Calculations on hole carriers in Tl3AsO4 (No. 173) with HSE06 with spin–orbit coupling yield a 300 K Seebeck coefficient when doped to 1e+18 carriers per cubic centimeter of 650 μV K⁻¹, a 300 K Seebeck coefficient when doped to 1e+19 carriers per cubic centimeter of 451 μV K⁻¹, a 300 K Seebeck coefficient when doped to 1e+20 carriers per cubic centimeter of 254 μV K⁻¹ and a 300 K Seebeck coefficient when doped to 1e+21 carriers per cubic centimeter of 72 μV K⁻¹.
Calculations on n-type carriers in SrScO5As (No. 15) with r²SCAN with spin–orbit coupling yield a 300 K Seebeck coefficient when doped to 1e+18 carriers per cubic centimeter of -408 μV K⁻¹, a 300 K Seebeck coefficient when doped to 1e+19 carriers per cubic centimeter of -217 μV K⁻¹ and a 300 K Seebeck coefficient when doped to 1e+20 carriers per cubic centimeter of -71 μV K⁻¹.
Calculations on n-type carriers in Ag2La2O2SeS (No. 99) with r²SCAN with spin–orbit coupling yield a 300 K Seebeck coefficient when doped to 1e+18 carriers per cubic centimeter of -357 μV K⁻¹, a 300 K Seebeck coefficient when doped to 1e+19 carriers per cubic centimeter of -172 μV K⁻¹ and a 300 K Seebeck coefficient when doped to 1e+20 carriers per cubic centimeter of -52 μV K⁻¹.
With r²SCAN with spin–orbit coupling, we obtain for hole carriers in MgGeF6 (No. 225) a 300 K Seebeck coefficient when doped to 1e+18 carriers per cubic centimeter of 814 μV K⁻¹, a 300 K Seebeck coefficient when doped to 1e+19 carriers per cubic centimeter of 616 μV K⁻¹, a 300 K Seebeck coefficient when doped to 1e+20 carriers per cubic centimeter of 418 μV K⁻¹ and a 300 K Seebeck coefficient when doped to 1e+21 carriers per cubic centimeter of 221 μV K⁻¹.
Calculations on hole carriers in LiMgN2H18B3 (No. 176) with r²SCAN with spin–orbit coupling yield a 300 K Seebeck coefficient when doped to 1e+18 carriers per cubic centimeter of 680 μV K⁻¹, a 300 K Seebeck coefficient when doped to 1e+19 carriers per cubic centimeter of 482 μV K⁻¹, a 300 K Seebeck coefficient when doped to 1e+20 carriers per cubic centimeter of 291 μV K⁻¹ and a 300 K Seebeck coefficient when doped to 1e+21 carriers per cubic centimeter of 141 μV K⁻¹.
With r²SCAN with spin–orbit coupling, we obtain for holes in ZnVAsO6 (P-31c) a 300 K Seebeck coefficient when doped to 1e+18 carriers per cubic centimeter of 749 μV K⁻¹, a 300 K Seebeck coefficient when doped to 1e+19 carriers per cubic centimeter of 550 μV K⁻¹, a 300 K Seebeck coefficient when doped to 1e+20 carriers per cubic centimeter of 352 μV K⁻¹ and a 300 K Seebeck coefficient when doped to 1e+21 carriers per cubic centimeter of 155 μV K⁻¹.
Calculations on n-type carriers in PbFCl-type SmOCl with HSE06 yield a 300 K Seebeck coefficient when doped to 1e+18 carriers per cubic centimeter of -407 μV K⁻¹, a 300 K Seebeck coefficient when doped to 1e+19 carriers per cubic centimeter of -216 μV K⁻¹ and a 300 K Seebeck coefficient when doped to 1e+20 carriers per cubic centimeter of -69 μV K⁻¹.
Calculations on n-type carriers in LiBr·H2O (No. 63) with HSE06 with spin–orbit coupling yield a 300 K Seebeck coefficient when doped to 1e+18 carriers per cubic centimeter of -372 μV K⁻¹, a 300 K Seebeck coefficient when doped to 1e+19 carriers per cubic centimeter of -185 μV K⁻¹ and a 300 K Seebeck coefficient when doped to 1e+20 carriers per cubic centimeter of -55 μV K⁻¹.
With HSE06 with spin–orbit coupling, we obtain for n-type carriers in TiBaSe3 (No. 194) a 300 K Seebeck coefficient when doped to 1e+18 carriers per cubic centimeter of -60 μV K⁻¹, a 300 K Seebeck coefficient when doped to 1e+19 carriers per cubic centimeter of -81 μV K⁻¹, a 300 K Seebeck coefficient when doped to 1e+20 carriers per cubic centimeter of -141 μV K⁻¹ and a 300 K Seebeck coefficient when doped to 1e+21 carriers per cubic centimeter of -25 μV K⁻¹.
Calculations on holes in PdSeO4 (C2/c) with HSE06 with spin–orbit coupling yield a 300 K Seebeck coefficient when doped to 1e+18 carriers per cubic centimeter of 720 μV K⁻¹, a 300 K Seebeck coefficient when doped to 1e+19 carriers per cubic centimeter of 522 μV K⁻¹, a 300 K Seebeck coefficient when doped to 1e+20 carriers per cubic centimeter of 327 μV K⁻¹ and a 300 K Seebeck coefficient when doped to 1e+21 carriers per cubic centimeter of 152 μV K⁻¹.
With r²SCAN with spin–orbit coupling, we obtain for hole carriers in La4N2Te2Se (No. 12) (remark: The undoped crystal's own electrons and holes change the coefficient by 10 μV/K or more up to 10¹⁸ per cm³ at 900 K, and the second set's often at heavier doping and lower temperature too. Those values hang on the gap, and on giving electrons and holes the same relaxation time. r2SCAN usually makes a gap too narrow. HSE06 gives these bands a gap of 1.21 eV) a 300 K Seebeck coefficient when doped to 1e+18 carriers per cubic centimeter of 468 μV K⁻¹, a 300 K Seebeck coefficient when doped to 1e+19 carriers per cubic centimeter of 275 μV K⁻¹, a 300 K Seebeck coefficient when doped to 1e+20 carriers per cubic centimeter of 119 μV K⁻¹ and a 300 K Seebeck coefficient when doped to 1e+21 carriers per cubic centimeter of 40 μV K⁻¹.
With HSE06 with spin–orbit coupling, we obtain for hole carriers in ScNH3Cl3 (No. 2) a 300 K Seebeck coefficient when doped to 1e+18 carriers per cubic centimeter of 629 μV K⁻¹, a 300 K Seebeck coefficient when doped to 1e+19 carriers per cubic centimeter of 431 μV K⁻¹, a 300 K Seebeck coefficient when doped to 1e+20 carriers per cubic centimeter of 237 μV K⁻¹ and a 300 K Seebeck coefficient when doped to 1e+21 carriers per cubic centimeter of 81 μV K⁻¹.
With HSE06 with spin–orbit coupling, we obtain for hole carriers in C2H5KN3O4PS (No. 2) (remark: The holes are so heavy that they may hop rather than move in bands, which the calculation assumes) a 300 K Seebeck coefficient when doped to 1e+18 carriers per cubic centimeter of 767 μV K⁻¹, a 300 K Seebeck coefficient when doped to 1e+19 carriers per cubic centimeter of 569 μV K⁻¹, a 300 K Seebeck coefficient when doped to 1e+20 carriers per cubic centimeter of 370 μV K⁻¹ and a 300 K Seebeck coefficient when doped to 1e+21 carriers per cubic centimeter of 167 μV K⁻¹.
Calculations on n-type carriers in MgCaBaSb2 (No. 36) with r²SCAN with spin–orbit coupling (remark: The undoped crystal's own electrons and holes change the coefficient by 10 μV/K or more up to 10¹⁸ per cm³ at 600 K and up to 10¹⁹ at 900 K, and the second set's often at heavier doping and lower temperature too. Those values hang on the gap, and on giving electrons and holes the same relaxation time. r2SCAN usually makes a gap too narrow. HSE06 gives these bands a gap of 0.64 eV) yield a 300 K Seebeck coefficient when doped to 1e+18 carriers per cubic centimeter of -383 μV K⁻¹, a 300 K Seebeck coefficient when doped to 1e+19 carriers per cubic centimeter of -194 μV K⁻¹ and a 300 K Seebeck coefficient when doped to 1e+20 carriers per cubic centimeter of -59 μV K⁻¹.
Calculations on hole carriers in Ca2BN2Cl (No. 62) with r²SCAN with spin–orbit coupling yield a 300 K Seebeck coefficient when doped to 1e+18 carriers per cubic centimeter of 715 μV K⁻¹, a 300 K Seebeck coefficient when doped to 1e+19 carriers per cubic centimeter of 517 μV K⁻¹, a 300 K Seebeck coefficient when doped to 1e+20 carriers per cubic centimeter of 321 μV K⁻¹ and a 300 K Seebeck coefficient when doped to 1e+21 carriers per cubic centimeter of 140 μV K⁻¹.
With r²SCAN with spin–orbit coupling, we obtain for holes in C7H7MgNO6 (C2/c) (remark: The holes are so heavy that they may hop rather than move in bands, which the calculation assumes) a 300 K Seebeck coefficient when doped to 1e+18 carriers per cubic centimeter of 717 μV K⁻¹, a 300 K Seebeck coefficient when doped to 1e+19 carriers per cubic centimeter of 518 μV K⁻¹, a 300 K Seebeck coefficient when doped to 1e+20 carriers per cubic centimeter of 322 μV K⁻¹ and a 300 K Seebeck coefficient when doped to 1e+21 carriers per cubic centimeter of 136 μV K⁻¹.